We ran r²SCAN on a CuInP2S6 monolayer (CuInP2S6-type) (at +2% biaxial strain, in a form with the mobile ion in the middle plane, moved towards the phosphorus, on the polar form's lattice) (remark: not checked against measurements) and found that its energy relative to the polar form is 329.19 meV per 10-atom cell.